According to LAK on r2SCAN geometries, InGaZnO4:W (R3m) at a doping concentration of 4.9×10²⁰ cm⁻³ (4% of Zn replaced) (Ga and Zn separated into different layers, periodic neutral dopants, undoped r2SCAN lattice parameters, site sym. 3m, w/o SOC) (remark: not checked against measurements) has an average energy of the lowest majority-spin W d-like level in the conduction band referenced to the VBM of 1.99 eV, an Ed,min − EV for the lowest majority-spin W d level in the conduction band of 1.99 eV, a top of the lowest W d level for majority spin inside the conduction band, VBM-referenced of 1.99 eV, an occupation of the lowest majority-spin W d state in the CB of 100 % and a share on W of the lowest majority-spin W d level in the conduction band of 71 %. According to LAK on r2SCAN geometries, InGaZnO4:W (R3m) at a doping concentration of 7.7×10²⁰ cm⁻³ (6.25% of Zn replaced) (Ga and Zn separated into different layers, periodic neutral dopants, undoped r2SCAN lattice parameters, site sym. 3m, w/o SOC) (remark: not checked against measurements) has an average energy of the lowest majority-spin W d-like level in the conduction band referenced to the VBM of 2.11 eV, an Ed,min − EV for the lowest majority-spin W d level in the conduction band of 2.11 eV, a top of the lowest W d level for majority spin inside the conduction band, VBM-referenced of 2.12 eV, an occupation of the lowest majority-spin W d state in the CB of 100 % and a share on W of the lowest majority-spin W d level in the conduction band of 71 %.